{"formula": "rhombohedral Ni3AuGe6", "sg": "R-3m, No. 166", "xc": "DFT (r2SCAN)", "Im ε_inter at ħω = 0.5 eV": 68, "Im ε_inter at ħω = 0.75 eV": 41, "Im ε_inter at ħω = 1 eV": 31, "Im ε_inter at ħω = 1.25 eV": 31, "Im ε_inter at ħω = 1.5 eV": 31, "Im ε_inter at ħω = 2 eV": 26}
{"formula": "hexagonal CeMgTl", "sg": "P-62m, No. 189", "xc": "DFT (r2SCAN)", "Im ε_inter at ħω = 3 eV": 11, "Im ε_inter at ħω = 5 eV": 6.4}
{"formula": "orthorhombic URuH5", "sg": "Immm, No. 71", "xc": "DFT (r2SCAN)", "density of states at the Fermi level with spin-orbit coupling [per eV per atom]": 0.38}
{"formula": "tetragonal Ca2RhCuN", "sg": "P4/mmm, No. 123", "xc": "DFT (r2SCAN)", "shortest Rh–N distance [Å]": 1.89, "shortest Ca–N distance [Å]": 2.48, "shortest Ca–Cu distance [Å]": 3.11}
{"formula": "triclinic La6PtBr10", "sg": "P-1, No. 2", "xc": "r²SCAN+rVV10", "E above hull [meV/atom]": 19, "cohesive energy Ec [eV atom⁻¹]": 4.71, "density ρ [g/cm3]": 5.40, "formation energy E_f calculated with spin–orbit coupling (SOC) [eV atom⁻¹]": -1.980}
{"formula": "Li3US4", "sg": "I4/mmm", "xc": "DFT (r2SCAN)", "E above hull [meV/atom]": 12, "cohesive energy Ec [eV atom⁻¹]": 4.34, "density ρ [g/cm3]": 4.29, "formation energy E_f calculated with spin–orbit coupling (SOC) [eV atom⁻¹]": -1.593}
{"formula": "C7H8S", "sg": "P21/c", "xc": "r²SCAN+rVV10", "shortest C–H distance [Å]": 1.08, "shortest H–S distance [Å]": 1.35, "smallest carbon–carbon separation d_min [Å]": 1.39}
{"formula": "triclinic ZnAuF5", "sg": "P-1, No. 2", "xc": "hybrid DFT (HSE06)", "calculated direct gap Eg^dir [eV]": 4.15, "calculated band gap with SOC [eV]": 3.89, "calculated smallest same-k valence-to-conduction gap with SOC [eV]": 4.25}
{"formula": "tetragonal Ti2AlSb3", "sg": "P-4m2, No. 115", "xc": "DFT (r2SCAN)", "N(EF) [per eV per atom]": 0.43}
{"formula": "monoclinic Pt2CrS6", "sg": "C2/m, No. 12", "xc": "r²SCAN+rVV10", "avg. Bader charge (Pt) [e]": 0.53, "avg. Bader charge (Cr) [e]": 1.40, "avg. Bader charge (S) [e]": -0.41}
{"formula": "tetragonal Zr3Sn2", "sg": "P4/mbm, No. 127", "xc": "DFT (r2SCAN)", "intensity reflection coefficient at 450 nm [%]": 45, "intensity reflection coefficient at 550 nm [%]": 45, "intensity reflection coefficient at 633 nm [%]": 50, "intensity reflection coefficient at 650 nm [%]": 49}
{"formula": "tetragonal Mg4Zn", "sg": "I4/m, No. 87", "xc": "DFT (r2SCAN)", "ρλ along the worst axis [×10⁻¹⁶ Ω m²]": 11.2}
{"formula": "β-copper gallium oxide", "xc": "DFT (r2SCAN)", "valence-band separation Ev1 − Ev2 [eV]": 0.00}
{"formula": "Zr3IrAl3", "sg": "Cmcm", "xc": "DFT (r2SCAN)", "volume [Å^3/atom]": 18.6}
{"formula": "orthorhombic Rb5PSe4F2", "sg": "Amm2, No. 38", "xc": "r²SCAN+rVV10", "hole effective mass along b [m_e]": 2.1, "m*h,∥c [m_e]": 6.8}
{"formula": "triclinic CuMn7(PO4)12", "sg": "P1, No. 1", "xc": "r²SCAN+U", "volume [Å^3/atom]": 11.4}
{"formula": "tetragonal YPtAl5", "sg": "P4/mmm, No. 123", "xc": "DFT (r2SCAN)", "colour parameter L*": 78, "CIELAB a*": -4, "b* value": 2, "CIE 1976 a,b chroma": 4}
{"formula": "cubic K4LiNp3O12", "sg": "Im-3m, No. 229", "xc": "DFT (r2SCAN)", "K/μ": 1.81, "longitudinal sound velocity [km/s]": 4.91, "transverse acoustic velocity [km/s]": 2.77, "average acoustic velocity [km/s]": 3.08, "Debye temperature [K]": 369, "κ_min [W m⁻¹ K⁻¹]": 0.94}
{"formula": "orthorhombic LaRhHg", "sg": "Cmcm, No. 63", "xc": "DFT (r2SCAN)", "reflectance trough wavelength [nm]": 430, "R at the reflectance dip [%]": 48}
{"formula": "monoclinic Zn2In3Ga4", "sg": "C2/m, No. 12", "xc": "DFT (r2SCAN)", "N(EF) [per eV per atom]": 0.37}
{"formula": "orthorhombic Li2SbAsS4", "sg": "Imma, No. 74", "xc": "DFT (r2SCAN)", "main component Vzz of the EFG tensor at Sb [×10²¹ V/m²]": -1.80, "(Vxx − Vyy)/Vzz at the Sb site": 0.26, "modulus of the antimony nuclear quadrupole coupling e²Qq/h [MHz]": 23.6, "max. NQR freq. (Sb) [MHz]": 7.00, "main component Vzz of the EFG tensor at As [×10²¹ V/m²]": -1.28, "(Vxx − Vyy)/Vzz at the As site": 0.58}
{"formula": "tetragonal Sc5PtZn4", "sg": "P4/mmm, No. 123", "xc": "DFT (r2SCAN)", "intensity reflection coefficient at 450 nm [%]": 42, "intensity reflection coefficient at 550 nm [%]": 47, "intensity reflection coefficient at 633 nm [%]": 49, "intensity reflection coefficient at 650 nm [%]": 50}
{"formula": "monoclinic Sr2BiOsO6", "sg": "C2/m, No. 12", "xc": "DFT (r2SCAN)", "E above hull [meV/atom]": 29, "cohesive energy Ec [eV atom⁻¹]": 5.14, "density ρ [g/cm3]": 7.70, "formation energy E_f calculated with spin–orbit coupling (SOC) [eV atom⁻¹]": -1.986}
{"formula": "tetragonal CaSc2In9", "sg": "P4/mmm, No. 123", "xc": "DFT (r2SCAN)", "abs. cross section per particle volume (small sphere in water, 400–700 nm) [μm²/μm³]": 13, "abs. cross section per particle volume (small sphere in water, 700–1350 nm) [μm²/μm³]": 2.8}
{"formula": "triclinic BaHf15O31", "sg": "P1, No. 1", "xc": "DFT (r2SCAN)", "shortest Hf–O distance [Å]": 1.95, "shortest Ba–O distance [Å]": 2.38}
{"formula": "triclinic NH4HPO3F", "sg": "P-1, No. 2", "xc": "r²SCAN+rVV10", "E above hull [meV/atom]": 0.0, "cohesive energy Ec [eV atom⁻¹]": 4.12, "density ρ [g/cm3]": 2.05}
{"formula": "triclinic SrRuF6", "sg": "P-1, No. 2", "xc": "hybrid DFT (HSE06)", "calculated direct gap Eg^dir [eV]": 2.61}
{"formula": "tetragonal Ca2MgIr3Ge4", "sg": "P-4m2, No. 115", "xc": "DFT (r2SCAN)", "ρλ along the worst axis [×10⁻¹⁶ Ω m²]": 34.5}
{"formula": "monoclinic AgZn3Al4", "sg": "C2/m, No. 12", "xc": "DFT (r2SCAN)", "shear modulus G [GPa]": 26.4, "Young's modulus [GPa]": 72.3, "transverse contraction ratio": 0.37, "density ρ [g/cm3]": 5.50, "bulk modulus [GPa]": 90.5, "universal anisotropy": 0.86}
{"formula": "orthorhombic La4BiAs3", "sg": "Pmmm, No. 47", "xc": "r²SCAN+rVV10", "shortest La–As distance [Å]": 3.05, "shortest La–Bi distance [Å]": 3.15}
{"formula": "monoclinic In5GaS7", "sg": "P21/m, No. 11", "xc": "hybrid DFT (HSE06)", "calculated direct gap Eg^dir [eV]": 1.12, "calculated band gap with SOC [eV]": 1.12}
{"formula": "cubic RhIrZnGa", "sg": "F-43m, No. 216", "xc": "DFT (r2SCAN)", "shear modulus G [GPa]": 103, "Young's modulus [GPa]": 267, "transverse contraction ratio": 0.30, "density ρ [g/cm3]": 13.3, "bulk modulus [GPa]": 227, "universal anisotropy": 0.11}